Computed values

| crystal | symmetry | theory | result |
|---|---|---|---|
| MgMnSe₂ | R-3m | HSE06 | calculated lowest direct bandgap 2.46 eV |
| Li₂LaPuO₂Se₂ | P4mm | HSE06 | calculated lowest direct bandgap 2.60 eV |
| TlYGa₂I₆ | R3 | r2SCAN+rVV10 | calculated lowest direct bandgap 2.34 eV; calculated band gap including spin-orbit coupling 1.93 eV |
| Tl₄TeBr₂ | I-42d | HSE06 | calculated lowest direct bandgap 1.65 eV; calculated band gap including spin-orbit coupling 1.20 eV; calculated direct gap Eg,dir with spin-orbit coupling included 1.38 eV |
| K₂Ni₃S₄ | Fddd | HSE06 | calculated lowest direct bandgap 2.45 eV; calculated band gap including spin-orbit coupling 2.20 eV |
| CaNiF₅ | P2₁/c | HSE06 | calculated lowest direct bandgap 3.51 eV |
| Ag2CuCdCl6 | P1 | r2SCAN | calculated lowest direct bandgap 0.67 eV |
| C₁₄H₁₄N₆O | Cc | HSE06 | calculated lowest direct bandgap 5.84 eV; calculated band gap including spin-orbit coupling 5.77 eV |